Computed values

We ran PET-OMat-S (machine-learned potential) on CdHg4SSe4 (I-4m2) and found that its lowest Γ-point phonon frequency excluding acoustic modes (imaginary reported as negative) is 22.28 cm^-1.